RPBE//r2SCAN+rVV10 run on Si(100)-(2×1):Br with one Br on each dimer atom, etch step Br2(g) → Br (near the surface, with no covalent bond to it) + Br (on its neighbour Si), with none of the surface's bonds parted, where Br isn't free, but shares its unpaired electron with Br, 2.9 Å away (the first reaction of Br2 near the Si-Si back bond of (*Si)2(*SiBr)SiBr), 1.18 nm² slab cell (remark: not checked against measurements) finished: reactant adsorption energy before reaction (negative means binding) = 0.11 eV